* InAl3P4 (space group P-43m), Be on In's site, an ordered alloy: r2SCAN with HSE06 band edges + a hydrogenic model with r2SCAN's band mass (remark: the host's gap may be too narrow; this method missed its lab check) ε(0/1-) − E_v 0.14 eV, E_c − ε(0/1-) 2.26 eV
* thermal-mode ALD of Mo5Si3, step 1 MoF5, step 2 SiH3N(CH3)2, on the Si-terminated Mo5Si3(110) growth surface, doses: 10 Pa for 2 s then 100 Pa for 10 s, with 5 s purges: a mean-field microkinetic model on RPBE//rev-vdW-DF2 (worse than guessing on published processes) (remark: this model missed its lab check; growth from the precursor alone may be false; some by-products' volatility is assumed; saturation is unsure, as dense layers rebuild the surface; no growth of Mo5Si3; that may be false, as this functional puts deposition too far uphill; the amount may depend on the film's assumed reach) net Mo deposition per ALD cycle at 300 °C 0.00 atoms/nm², net Si deposition per ALD cycle at 300 °C 0.00 atoms/nm², net Mo deposition per ALD cycle at 400 °C 0.14 atoms/nm², net Si deposition per ALD cycle at 400 °C 0.27 atoms/nm²
* AlNTi2 (space group No. 194), vacancy-assisted germanium migration, occupying the Al lattice site, associated with a missing Al atom: optB86b-vdW on r2SCAN geometries (remark: not checked against measurements) impurity–vacancy binding energy (positive if attractive) 0.20 eV
* amorphous In-Ga-Zn-O (In:Ga:Zn = 2:3:1), Ga atom (bonded to 4 O; 3.51 Å from the defect) at an O vacancy holding one H (charge -1; as H on metal; the missing O was bonded to 2 In and 2 Ga; nearest metals Ga at 1.8 Å, In at 2.4 Å, Ga at 2.5 Å, In at 3.1 Å and In at 3.3 Å): r2SCAN (remark: such values missed their lab check; a learned potential made the glass; it may ionize in a larger cell; metals trap two of the electrons, and in HSE06 such forms are almost never as stable as charge +1) ⁷¹Ga quadrupolar coupling constant C_Q -22.2 MHz, quadrupolar asymmetry 0.62
* MoF6* → MoF5* + F* step on Si-terminated t-MoSi2(112) at a N(CH3)2 precoverage of 3.2 nm⁻², surface cell area 1.24 nm²: r2SCAN+rVV10//rev-vdW-DF2 (remark: the same calculation in rev-vdW-DF2 missed its lab check on clean surfaces' barriers; the saddle is mainly another motion than the bond's breaking) activation barrier relative to the adsorbed reactant 0.57 eV
* cubic O3Y2, point defect Al_Y, charge -1, C1 but nearly C2 symmetry, atom: the defect's Al, with 4 O as neighbours: r2SCAN maximum eigenvalue of the atom's 3×3 on-site Hessian block (all other atoms frozen) 19.2 eV/Å², second-largest eigenvalue of the single-atom Hessian (all other atoms frozen) 17.1 eV/Å², on-site force constant along the softest direction (all other atoms fixed) 15.3 eV/Å²
* the reaction CHCHCC* → C2H2* + C2* on Al-terminated Ni2Al3(10-11): rev-vdW-DF2 (remark: this method missed its lab check) activation barrier relative to the adsorbed reactant 1.27 eV
* α-Al2O3 (space group No. 167), Mg_Al-C_Al, charge +3, spin 3/2, about C1 symmetry, nucleus: O with 3 Al at 1.88 to 2.02 Å, with the most spin: r2SCAN on HSE06 geometries (remark: the ground state is unsure; in a test radical the isotropic part was over 25% off the all-electron value) a_iso(¹⁷O) -31.5 MHz, anisotropic ¹⁷O hyperfine coupling constant b (A∥ = a + 2b) -35.8 MHz
* adsorbed Re cluster of size n = 2 on an isolated MoS2 monolayer with a 1/16 fraction of S vacancies in its top S plane, putative global minimum, unreacted with the surface: PBEsol (remark: the same calculation in r2SCAN+rVV10 missed its lab check; rests on an intact structure that is metastable against reacting with the surface; the flat form isn't level) per-atom energy with the bulk metal as zero 3.32 eV, energy released per atom on forming the adsorbed cluster from free gas-phase atoms (positive if exothermic) 5.46 eV
* BePd3 (space group No. 63): r2SCAN + spin-orbit coupling + Boltzmann transport (remark: the same calculation in r2SCAN missed its lab check) electron mean free path λ along a at 295 K, from the ρλ product and the phonon-limited resistivity 24.7 nm, λ_b at 295 K, electron mean free path from (ρλ)_b/ρ_ph,b 21.6 nm, c-axis electron mean free path at 295 K, ρλ/ρ_ph 18.7 nm, current-weighted average electronic mean free path in the a direction at 295 K 26.2 nm, electron mean free path along [010], weighted by contribution to the current, at 295 K 22.6 nm, current-weighted electron MFP along c at 295 K 19.7 nm
* Al(CH3)3Cl* + TiCl3* → Al(CH3)2Cl* + Ti(CH3)Cl3* step on the (110) surface of Al3Ti with Al termination: r2SCAN+rVV10//rev-vdW-DF2 (remark: this method puts whole depositions too far uphill; may include the slab's own magnetism; an adsorbate has partly split) reaction energy at infinite separation of the adsorbed species -0.59 eV
* reaction CoCp(CO)2(g) + 2/3 Si3H8(g) → CoSi2(s) + CpH(g) + 2 CO(g) + 13/6 H2(g): ωB97M(2) with measured sublimation enthalpies and rev-vdW-DF2's formation energy of the solid (remark: the same calculation in ωB97M-V missed its lab check) Δ_rH(298 K) 0.96 eV
* amorphous In-Zn oxide (In:Zn = 1:1), O atom (neighbours In at 2.08 Å (which has 6 O), In at 2.15 Å (6 O), In at 2.17 Å (6 O), In at 2.59 Å (6 O)), defect-free, quenched sample 5, 1 eV broadening, energy scale calibrated to ZnO's measured peak: r2SCAN with a full core hole (remark: not checked against measurements; a learned potential made the glass) O K-edge absorption cross section at the 1st of 4 peaks 0.80 Mb, maximum cross-section σ_max of O K-edge absorption peak 2 of 4 0.93 Mb, σ_peak (O K-edge XAS, peak 3 of 4) 0.32 Mb, σ_abs at the 4th of 4 O K-edge maxima 0.34 Mb
* AlN, point defect Co_i, q = -1: r2SCAN + T-matrix (remark: not checked against measurements; the defect's scattering is probably a little low; a charged defect's resonance can depend on the cell's size) lowest resonance frequency of phonon scattering from scattering phase shifts, sharp and broad resonances alike 4.5 THz
* 2-atom Ti nanocluster on the clean (10-10) face of wurtzite-type ZnO, best structure found, including reacted configurations: r2SCAN+rVV10 (remark: this method missed its lab check; may include a change of the surface itself; an atom lies within the surface; it reacts with the surface, and a lower structure may well be missing) E_b/n relative to isolated adatoms (positive = attractive) 0.05 eV
* β-Si3N4(0001) slab terminated by 6.0 NH2 and 6.0 NH per square nanometer of surface, Ta atom (in C12H29N3Ta; bonded to 3 N, and to N of the surface) of the adsorbed product of the step N-H* + Ta(NtBu)(NEt2)3 → N-Ta(NtBu)(NEt2)2* + HNEt2, adsorption density 0.67 nm⁻²: r2SCAN ΔSCF on r2SCAN+rVV10 geometries (remark: not checked against measurements; the product may have lower forms; less sure for a transition metal in a compound) core-level Ta 4f7/2 binding-energy shift (relative to Ta bonded to 4 N in gaseous Ta(NtBu)(NEt2)3) -0.57 eV, initial-state part of the Ta 4f7/2 shift (relative to Ta bonded to 4 N in gaseous Ta(NtBu)(NEt2)3) 0.18 eV, final-state (screening) part of the Ta 4f7/2 shift (relative to Ta bonded to 4 N in gaseous Ta(NtBu)(NEt2)3) -0.75 eV
* GaN, Sn_Ga-Mn_Ga, charge +1, spin 2, about C1 symmetry, nucleus: Ga with 4 N at 1.94 to 1.96 Å, 3.16 Å from the atom with the most spin: HSE06 (remark: the isotropic part lacks core polarization) isotropic hyperfine parameter a(⁶⁹Ga) 16.5 MHz, dipolar hyperfine coupling T(⁶⁹Ga) (A∥ = A_iso + 2T) 1.19 MHz
* TiAl (space group P4/mmm), L10 structure, in uniaxial strain normal to (001), lateral lattice held: r2SCAN (remark: run without spin, though a magnetic state lies lower at the highest stress; past the first instability in r2SCAN) separation of the titanium–aluminum neighbours most extended by the load at 42% applied tensile strain 3.503 Å
* wet-etch step hydrolysing the Ge-H bond of GeH(SiH3)2-H (SiGe cluster model) with water and assisting H3PO4, reactants plus 3 explicit H2O, etchant conc. 1 M, direct non-adduct route: B3LYP-D4/C-PCM (remark: this method missed its lab check; ωB97M-V's barriers for Ge and SiGe are far above those from measured etch rates) ΔG at 25 °C from the lower to the upper of the two points defining the ωB97M-V barrier 144.1 kJ/mol
* reaction Si2H6* + Cl* → SiH3SiH2* + HCl* on Ru/Si-terminated CsCl-type RuSi(110) precovered with 7.2 Cl per nm², surface cell area 0.97 nm²: optB88-vdW//rev-vdW-DF2 (remark: the same calculation in rev-vdW-DF2 missed its lab check on clean surfaces' barriers; the barrier may be far too high, as the path may not begin at the reactant's lowest pose; the layer rearranges into a higher form than its reference, and a lower one may exist; it binds differently on the clean surface) change in apparent activation energy relative to the clean surface, both measured from the gas phase 1.84 eV
* HfZrO4 (space group Cmmm), interstitial Pd: DD-RSH-CAM (remark: a lower state may be missing; less sure for a partly filled d or f shell; this method missed its lab check) ε(4+/3+) − E_v 1.86 eV, E_c − ε(4+/3+) 4.66 eV, ε(3+/2+) − E_v 2.34 eV, E_c − ε(3+/2+) 4.18 eV, ε(2+/1+) − E_v 3.22 eV, E_c − ε(2+/1+) 3.30 eV
* a-InZnO (In:Zn = 1:5), O atom (bonded to 2 In and 2 Zn; 3.40 Å from the defect) at an O vacancy holding one H (charge -1; as H on metal; the missing O was bonded to 2 In and 2 Zn; nearest metals Zn at 1.8 Å, In at 2.3 Å, In at 2.4 Å, Zn at 2.7 Å and Zn at 3.6 Å): HSE06 on r2SCAN geometries (remark: such values missed their lab check; a learned potential made the glass; it may ionize in a larger cell; metals trap two of the electrons, and in HSE06 such forms are almost never as stable as charge +1) electric quadrupole coupling constant C_Q of the O-17 nucleus -2.86 MHz
* MgSe4Zn3 (space group No. 215), point defect N_i, ordered alloy: DD-RSH-CAM (remark: a lower state may be missing; a charge may not be stable; the guest may have taken a host atom's site; this method missed its lab check) ε(3+/1+) − E_v 0.01 eV, E_c − ε(3+/1+) 3.37 eV
* gaseous Sr(O2CH)2, name: bis(formato)strontium: G0W0@ωB97X-D3(BJ)//ωB97X-D3(BJ) (remark: not checked against measurements) E_B of occupied level 2 (numbered from the HOMO, degenerate levels grouped) 11.2 eV, E_B of occupied level 3 (numbered from the HOMO, degenerate levels grouped) 11.7 eV, E_B of occupied level 4 (numbered from the HOMO, degenerate levels grouped) 15.0 eV, E_B of occupied level 5 (numbered from the HOMO, degenerate levels grouped) 15.8 eV, E_B of occupied level 6 (numbered from the HOMO, degenerate levels grouped) 16.6 eV, E_B of occupied level 7 (numbered from the HOMO, degenerate levels grouped) 19.8 eV
* CH3CH2OH* → CH3CH2O* + H* on Ru(0001) precovered with 2.9 PF3/nm², surface cell area 1.02 nm²: optB88-vdW//rev-vdW-DF2 (remark: the same calculation in rev-vdW-DF2 missed its lab check on clean surfaces' barriers; any barrier to entering the layer is left out) E_TS − E(gas-phase reactant) -0.25 eV
* Mo2C (space group Pbcn), Cd on C's site: r2SCAN (remark: not checked against measurements) dissolution energy of Cd with bulk Cd and diamond as reference states 7.85 eV
* tetragonal O3SrTi, point defect Ru_Ti, net magnetization 2 μB (q = 0), 1 μB (q = -1): HISS + one-dimensional multiphonon theory with HSE06 coupling (remark: the carrier changes its orbital on the way; depends on the cell's size; may include a distortion of the host itself; from an extrapolated curve; other routes probably dominate; such values missed their lab check badly, and real capture can be far faster) hole capture cross-section σ_p at room temperature via direct multiphonon emission, defect charge q = -1 before capture 4.2e-22 cm²
* Si(100)(2×1) with OH–Si–Si–H dimers all oriented the same way in the row, after Cl replaces 0.8 OH/nm², recoil ejection of SiCl from the surface, single 10.16 eV recoil event, entire SiCl fragment knocked perpendicularly away from the surface, initially held by 3 Si–Si bonds with its Si atom 2.10 Å lower than the highest atom, lateral cell area 1.18 nm², 0 K: r2SCAN molecular dynamics surface-normal KE of SiCl at 112.3 fs 0.86 eV, surface-normal KE of SiCl at 146.8 fs 0.58 eV
* a-InZnO (In:Zn = 1:3), O atom (bonded to 2 In and 2 Zn; 3.14 Å from the defect) at an O vacancy (charge 0; the missing O was bonded to 1 In and 3 Zn; nearest metals Zn at 1.8 Å, Zn at 1.9 Å, In at 2.2 Å, Zn at 2.8 Å and Zn at 3.4 Å): r2SCAN (remark: such values missed their lab check; a learned potential made the glass; the sign means little, as η is near 1) electric quadrupole coupling constant C_Q of the O-17 nucleus 1.06 MHz, quadrupolar asymmetry 0.97
* hydroxylated hexagonal La2O3(0001) (10.0 OH/nm²), O atom (in C2H3O2; bonded to C, and to La of the surface; accepting an H bond from O) of the adsorbed product of the step OH* + AcOH → OAc* + H2O, adsorption density 0.83 nm⁻²: r2SCAN on r2SCAN+rVV10 geometries (remark: one of several forms of this termination; the surface is metastable, as it has a lower form; the product may have lower forms) atoms-in-molecules (AIM) charge on O in the ground state -1.26 e
* hexagonal BN, V_B-N_B, C2v center of charge +2, computed at the host's experimental unit-cell dimensions: RPBE (remark: the defect's name may not fit its relaxed structure) mean N-N distance to 2 neighbours, one of the two N in the defect 1.349 Å, d(N–N), 2nd shortest at the defect 1.343 Å
* clean Ir(111), ordered monolayer of the carboxylic acid C12H22O2 (R-COOH → RCOO* + ½ H2, R = undec-10-enyl), areal density 4.49 nm⁻², 2-molecule supercell: optB88-vdW on rev-vdW-DF2 geometries (remark: this kind of calculation missed its lab check; such changes were mostly too negative; noisy by about 0.05 eV) overlayer-induced change in work function ΔW -1.78 eV